First-principles data

Crystal & Symmetry & System & Method & Remark & Result \\
\hline
HCOO on Ir(100) & - & A = 1.19 nm² & rev-vdW-DF2 & at best metastable in rev-vdW-DF2; a forced packing, past saturation & eΦ at an adsorbate coverage of 11.8 per nm² 7.88 eV; adsorbate Bader charge, averaged over the adlayer, at 11.8 adsorbates/nm² -0.40 e \\
a-InGaZnO (In:Ga:Zn = 3:2:1) & - & In atom (bonded to 5 O at 2.02 to 2.44 Å), quenched sample no. 4, free of defects & HSE06 on r2SCAN geometries & such values missed their lab check, which had only other elements; a learned potential made the glass & ¹¹⁵In nuclear quadrupole coupling constant (C_Q) -141 MHz \\
zinc-blende InP & - & H-Se pair ($\mathrm{H_{i}}$–$\mathrm{Se_{P}}$), charge-state-specific ground-state geometry & HSE06 hybrid DFT & the pair may not be bound & E$_{f}$(strained) − E$_{f}$(unstrained) for q = +2 at E$_{F}$ = E$_{VBM}$, hydrostatic ΔV/V$_{0}$ = -1.5% 158 meV; E$_{f}$(strained) − E$_{f}$(unstrained) for q = +2 at E$_{F}$ = E$_{VBM}$, hydrostatic ΔV/V$_{0}$ = +1.5% -154 meV; ΔE$_{f}$ at -2% biaxial strain in the (001) plane, lowest-energy defect orientation, q = +2, E$_{F}$ = E$_{VBM}$ 306 meV; ΔE$_{f}$ at +2% biaxial strain in the (001) plane, lowest-energy defect orientation, q = +2, E$_{F}$ = E$_{VBM}$ 39 meV; strain-induced shift in formation energy for the lowest-energy defect orientation, uniaxial stress along [110], -1% strain, q = +2, E$_{F}$ = E$_{VBM}$ 140 meV; strain-induced shift in formation energy for the lowest-energy defect orientation, uniaxial stress along [110], +1% strain, q = +2, E$_{F}$ = E$_{VBM}$ -1 meV \\
hydroxylated m-HfO$_{2}$($\bar{1}$11) with 2.3 terminal OH, 2.3 bridging OH and 2.3 H$_{2}$O per nm² & - & C atom (in C5H7O2; bonded to 3 H and C; C-C 1.50 Å) of reacted acetylacetone (enol) (split into C5H7O2 (on Hf) and H (on O)), adsorbed at an areal density of 0.76/nm² & r2SCAN ΔSCF on r2SCAN+rVV10 geometries & its lab check passed, but had no case like this; other products may be lower & E$_{B}$(C 1s) (adsorbate-free surface E$_{vac}$ = 0, calibrated to one experimental line) 290.34 eV \\
intermediate for Mo-O bond breaking in MoO$_{3}$ wet etching by aqueous F⁻ (cluster model MoO$_{2}$(OH)-OMoO$_{2}$OH) & - & 1 further explicit water, etchant at 1 mol/L, a path on which the metal first binds the new group; at this point: with the bond whole and a new group other than water on the metal & ωB97M-V/SMD//B3LYP-D4 & - & Wiberg bond index of the Mo–O bond to the leaving group 0.76; IAO partial charge of the central Mo 1.92 e; net atomic charge of the leaving O from IAO population analysis -0.83 e; Wiberg bond index (WBI) for the new Mo-F bond 0.56 \\
SiO$_{2}$(101) (α-cristobalite, 4.9 single silanols/nm²) & - & band of the torsion of OH bonded to Si (one mode per cell) at the reacting site before the step O-HfBr3* + H2S → O-HfBr2(SH)* + HBr (earlier: HfBr4 binds at O-H and loses Br as HBr), simulation cell of 1.6 nm² & DFT (PBEsol) & not checked against measurements; rough, from few k-points & in-plane infrared intensity I$_{x}$ + I$_{y}$ per cell 94 km/mol \\
Ta atom dissolved interstitially in amorphous Mo$_{2}$C & - & largest interstitial voids as initial sites, relaxed, arithmetic mean over sites & r2SCAN meta-GGA & not checked against measurements; a learned potential made the glass & solution energy referenced to bulk Ta 0.81 eV \\
polar o-Hf$_{0.25}$Zr$_{0.75}$O$_{2}$ with 6.25% of the cations replaced by La and 1.56% of the O sites left vacant as compensation & - & zero external stress, one special quasi-random Zr$_{23}$Hf$_{7}$La$_{2}$O$_{63}$ cell, domain-wall-free switching with interchange of the spacer and polar layers & r2SCAN+rVV10 & not checked against measurements & energy barrier to polarisation reversal, ΔE$_{b}$ 41.3 meV per formula unit; energy of the switched state referenced to the as-built state, dopants staying on the same sites 27.0 meV per formula unit; P$_{s}$ along c (ΔP/2) 45.6 μC/cm2 \\
Cd-substituted 3C-SiC (F-43m) at a doping level of 3.0×10²¹ atoms/cm³ (6.25% of Si lattice positions) & - & periodic neutral impurities, r2SCAN lattice of the undoped host, spin-orbit coupling neglected & TASK on r2SCAN geometries & not checked against measurements; its carriers are neither clearly free nor bound; the valence band edge is ill-defined & calculated average position of the spin-majority impurity-derived gap band with respect to the valence band top 0.12 eV; calculated bottom of the majority-spin impurity band in the band gap, measured from the valence band maximum -0.09 eV; calculated top of the majority-spin in-gap impurity band relative to the VBM 0.29 eV; proportion of majority-spin in-gap impurity band states occupied by electrons 100 %; weight of the majority-spin in-gap impurity states on the Cd site 15 %; weight of the majority-spin in-gap impurity band on the neighbors of Cd 38 % \\
a-In-Zn-O (cation ratio In:Zn = 5:1) & - & O atom (bonded to 2 In and 1 Zn; 3.96 Å from the defect) at an O vacancy holding two H (charge 0; as two H on metals; the missing O was bonded to 3 In; nearest metals In at 1.8 Å, In at 2.3 Å, In at 2.4 Å, In at 3.1 Å and In at 3.3 Å) & r2SCAN meta-GGA & not checked against measurements; a learned potential made the glass; with the core hole its sign may differ & initial-state O 1s core-level binding energy shift relative to the O average in the defect-free film -0.22 eV; O 1s binding energy shift in the initial-state approximation, relative to the same atom without the defect -0.09 eV \\
gas-phase ligand-exchange reaction Si(OCH3)4 + AlCl3 → SiCl(OCH3)3 + Al(CH3O)Cl2 & - & - & PBE0-D3(BJ)//ωB97X-D3(BJ) & not checked against measurements & enthalpy change of the reaction at 298 K 23.8 kJ mol⁻¹ \\
elementary step ZrF$_{3}$* → ZrF$_{2}$* + F* on D0₂₃-type ZrAl$_{3}$(110) with Al termination & - & - & rev-vdW-DF2 & this method missed its lab check & activation energy from the adsorbed reactant 0.70 eV \\
a-In-Zn-O (cation ratio In:Zn = 1:1) & - & O atom (bonded to 1 In and 3 Zn; 3.11 Å from the defect) at an O vacancy holding one H (charge +1; as H on metal; the missing O was bonded to 1 In and 3 Zn; nearest metals Zn at 2.0 Å, In at 2.2 Å, Zn at 2.3 Å, In at 3.0 Å and Zn at 3.1 Å) & LAK on r2SCAN geometries & such values missed their lab check; a learned potential made the glass; includes a lasting rearrangement of the glass & ¹⁷O QCC (C_Q) 2.75 MHz \\
bare (110)-oriented Mo & - & band of the rock of NH2 bonded to two Mo (one mode per cell) at the reacting site before the step NH2* → NH* + H* (earlier: NH2 is adsorbed alone), simulation cell of 1.1 nm² & r2SCAN+rVV10 & such values missed their lab check in r2SCAN+rVV10 & harmonic frequency 625 cm^-1; harmonic frequency with H replaced by D 467 cm^-1 \\
Al$_{2}$MgO$_{4}$ spinel & No. 227 & Au incorporated on the Mg sublattice & r2SCAN with HSE06 band edges & this method missed its lab check & highest stable charge state 2 e; lower limit of the stable charge states -1 e \\
tetragonal (P42/nmc) phase of Hf$_{0.5}$Zr$_{0.5}$O$_{2}$ doped with Zn on 3.12% of cation sites, with 1.56% of the O sites vacant for charge compensation & - & lattice-matched to the polar phase's (111) plane under +2% biaxial strain, own minimum-energy orientation, cation disorder from a single Zr$_{16}$Hf$_{15}$ZnO$_{63}$ SQS & DFT-LDA & the same calculation in r2SCAN+rVV10 missed its lab check; the tetragonal cell is distorted, and is tetragonal only on average & energy difference from the polar Pca2_1 film, E − E$_{film}$(Pca2_1) 1.8 meV per formula unit \\
wurtzite AlN & P63mc & Be on Al's site next to Sc on Al's site, charge 0, spin 1/2, about C1 symmetry, nucleus: Sc with 4 N at 2.04 to 2.08 Å, part of the defect, 3.78 Å from the atom with the most spin & DD-PBE0 on HSE06 geometries & not checked against measurements & eQV_zz/h at the ⁴⁵Sc nucleus -11.0 MHz \\
gas-phase dissociative ionization e⁻ + Nb(O)HEt2 → Nb(O)HEt + C2H5⁺ + 2 e⁻ & - & - & PBE0-D3(BJ)//ωB97X-D3(BJ) & not checked against measurements & thermodynamic threshold energy at 0 K 10.92 eV \\
ZrO$_{2}$:Sc (12.5 cat%) in the monoclinic P21/c phase with compensating V_O on 3.12% of sites & - & lattice-matched to the polar phase's (001) plane under 0% biaxial strain, own minimum-energy orientation, cation disorder from a single Zr$_{28}$Sc$_{4}$O$_{62}$ SQS & r2SCAN+rVV10 & not checked against measurements & minimum pseudocubic lattice parameter 5.064 Å; intermediate pseudocubic lattice constant 5.232 Å; maximum pseudocubic lattice parameter 5.299 Å \\
Al$_{2}$Cu & No. 140 & randomly placed Nb atoms on Al sites, concentration 9% on the aluminum sublattice, 6.2 per 100 sites overall & DFT (PBEsol) & - & typical nearest-neighbor distance d(Nb–Nb) 3.99 Å; typical nearest-neighbor distance from Nb to Cu 2.70 Å; typical nearest-neighbor distance from Nb to Al 2.68 Å; typical nearest-neighbor distance d(Cu–Cu) 2.40 Å; typical nearest-neighbor distance from Cu to Al 2.49 Å; typical nearest-neighbor distance d(Al–Al) 2.71 Å \\
product complex (PC) for WH$_{2}$Cl$_{4}$ + H$_{2}$ → WH$_{3}$Cl$_{3}$ + HCl (protolysis, gas phase) & - & multiplicity = 1 & PBE0-D3(BJ)//ωB97X-D3(BJ) (ωB97X-V for some structures) & not checked against measurements & relative enthalpy at 298 K (vs. separated reactants) 20.5 kJ mol⁻¹ \\
substitutional Cl at the O site in a-InGaZnO with In:Ga:Zn = 2:1:2 & - & - & HSE06 (relaxed in HSE06) & a learned potential made the glass; not checked against measurements; some of the neutral vacancies are shallow in r2SCAN, and may ionise in a larger cell & standard deviation over sites of the Fermi level, counted upwards from the conduction band minimum, at which the ion takes two electrons and parts into a neutral O vacancy and a distant ion (charge +1) 0.28 eV \\
InGaZnO$_{4}$ (amorphous, low density, 4.75 g/cm³) & - & O atom (bonded to 1 In and 2 Ga; 2.98 Å from the defect) at an O vacancy with one H 4.3 Å away (charge +1; as H on metal; the missing O was bonded to 2 In and 1 Ga; the metals nearest to the vacant site are Ga at 1.9 Å, In at 2.4 Å, In at 2.9 Å, Zn at 3.3 Å and Zn at 4.0 Å) & r2SCAN meta-GGA & not checked against measurements; a learned potential made the glass; without the cell's charged background, about 0.2 eV higher per unit of positive charge; with the core hole its sign may differ & initial-state O 1s core-level binding energy shift relative to the O average in the defect-free film 0.34 eV; O 1s binding energy shift in the initial-state approximation, relative to the same atom without the defect 0.52 eV \\
AlTi & No. 123 & L1_0 structure, uniaxial compression along [100], other stresses relaxed & r2SCAN meta-GGA & run without spin, though a magnetic state lies lower at the highest stress & transverse strain along [010] at 0.8% compressive strain 0.3 %; transverse strain along [010] at 2% compressive strain 0.7 %; transverse strain along [010] at 4% compressive strain 1.4 %; transverse strain along [010] at 6% compressive strain 2.1 %; transverse strain along [010] at 8% compressive strain 2.9 %; transverse strain along [010] at 10% compressive strain 3.7 % \\
IrO$_{2}$ & No. 136 & $\mathrm{B_{i}}$ migration, in the direction of most rapid transport, [001] & PBEsol + harmonic transition-state theory on rescaled r2SCAN geometries and vibrations & not checked against measurements; most of the impurity would be trapped at vacancies, so a measured diffusivity would be lower & log₁₀ D (D in m²/s) at 100 °C -25.9; log₁₀ D (D in m²/s) at 400 °C -17.1; log₁₀ D (D in m²/s) at 800 °C -12.9; apparent activation energy of the diffusion coefficient at 400 °C 1.47 eV; log10 D$_{0}$ (D$_{0}$ in m²/s, T = 400 °C) -6.0 \\
a-In-Ga-O (cation ratio In:Ga = 2:1) & - & O atom (bonded to 2 In and 2 Ga at 1.89 to 2.56 Å), quenched sample no. 7, free of defects & r2SCAN meta-GGA & such values missed their lab check; a learned potential made the glass & ¹⁷O QCC (C_Q) -1.18 MHz; η$_{Q}$ 0.39 \\
second transition state (TS2) in the mechanism by which H$_{3}$PO$_{4}$ cleaves the Zr–O bond of ZrF$_{3}$-OZr(OH)$_{3}$ (a cluster representing ZrO$_{2}$) in water & - & 3 further explicit waters, etchant at 1 mol/L, a path on which the metal first binds the new group; at this point: H transfer & B3LYP-D4/C-PCM & - & zirconium–oxygen separation along the bond to the leaving group 2.167 Å; absolute value of the imaginary frequency 974 cm^-1 \\
oxygen transfer to the surface (HCO* → CH* + O*) on Si-terminated Mo$_{3}$Si(110) with an initial Si adatom density of 17.7 nm⁻² & - & A = 1.35 nm² & RPBE//rev-vdW-DF2 & the surface itself rearranges; an adsorbed state may be short-lived; the search may have missed a lower arrangement of the layer & E$_{TS}$ − E(separately adsorbed products) 2.40 eV \\
single Cu adatom on a coherently strained Co bilayer on a substrate of Rh(111) & - & - & DFT (PBEsol) & the adatom is metastable, as it's lower once it enters or rearranges the surface; the added element's arrangement is assumed & shortest adatom–Co bond length at the global-minimum site 2.35 Å; vertical adatom height in the most favourable adsorption site, referenced to the clean surface's outermost atom 1.66 Å; Bader partial charge at the energetically preferred site -0.08 e; Hirshfeld spin moment (absolute value) of the adsorbed atom at its global-minimum adsorption site 0.11 μ_B \\
SiH$_{2}$Cl$_{2}$* → SiH$_{2}$Cl* + Cl* step on Si-terminated TaSi$_{2}$(10$\bar{1}$2) at a CH$_{3}$ precoverage of 7.9 nm⁻² & - & A = 1.53 nm² & optB88-vdW//rev-vdW-DF2 & the same calculation in rev-vdW-DF2 missed its lab check on clean surfaces' barriers; the surface itself rearranges; an adsorbed state may be short-lived; it may split as it lands; the layer has a lower arrangement that the search missed; the layer rearranges into a higher form than its reference, and a lower one may exist; the barrier may be far too high, as the top wasn't joined to the reactant; no saddle, as the path falls straight to the products; further bonds break past the saddle & barrier along the proposed path, relative to the adsorbed reactant 2.45 eV \\
gas-phase ligand-exchange reaction WO2Cl2 + GeH4 → WH(O)2Cl + GeH3Cl & - & - & PBE0-D3(BJ)//ωB97X-D3(BJ) & not checked against measurements & enthalpy change of the reaction at 298 K 64.3 kJ mol⁻¹ \\
AlRh & No. 221 & Os diffusion by exchange with a vacancy, initial configuration Os on Al site plus V(Al), ground-state pair has Os shifted to the Rh site & PBEsol on r2SCAN geometries & not checked against measurements; the host rearranges differently round the pair and the lone vacancy & vacancy–solute binding energy, positive for attraction 0.65 eV \\